GGA-PBEsol run on ilmenite-type ZnSnO3 (space group R-3) finished: energy relative to the R32 structure = -5.33 meV/atom